Computed values

crystal & symmetry & case & functional & remark & result & lab value \\
\hline
cubic silicon & Fd$\bar{3}$m & (111) cleavage through a layer of interstitial Ni, 1.95 Ni atoms/nm² (1 per 4 primitive surface cells), charge-neutral supercell, cleaved between atomic layers 2.36 Å apart, Ni on the relaxed cleavage surface & r2SCAN & may depend on the slab's thickness & vacuum work function (of the face with Ni) 4.7 eV & - \\
hexagonal ruthenium metal & P6$_3$/mmc & (0001) cleavage through a layer of substitutional Al on Ru sites, 7.9 Al atoms/nm² (1 per 2 primitive surface cells), charge-neutral supercell, cleaved between atomic layers 2.13 Å apart, Al on the relaxed cleavage surface & r2SCAN & r2SCAN probably overstates the clean faces' magnetism & vacuum work function (of the face with Al) 4.7 eV & - \\
TiN(111), with a full layer of O in the places of the next N, and H on one O in three & - & - & rev-vdW-DF2 & an idealized termination & vacuum work function 3.9 eV & - \\
PtSi & Pnma & (011) surface, MnP-type structure, axes b < a < c, 15.4 Å slab, relaxed in the 1×1 cell, cut between atomic planes 1.03 Å apart, with Si outermost on both sides & r2SCAN & in r2SCAN the structure is unstable, or nearly so, even before it's strained & vacuum work function 5.0 eV & PtSi (Pnma): work function 4.97 eV \\